Calculated properties

- C-substituted InN (P63mc, In-site dopant fraction 2.78%, dopant density 8.9×10²⁰ cm⁻³), periodic charge-neutral dopants, lattice of the undoped crystal from r2SCAN, site point group m, no spin-orbit coupling: TASK on r²SCAN geometries (remark: not checked against measurements) computed in-gap impurity band centroid above the valence band edge 0.33 eV, computed energy of the in-gap impurity band bottom with respect to the valence band edge 0.27 eV, computed maximum energy of the in-gap impurity band (IB), referenced to E_v 0.36 eV, electron filling of the in-gap dopant band 100 %, in-gap IB weight on C 0.0 %, weight on the first coordination shell of C of the impurity band (IB) within the bandgap 58 %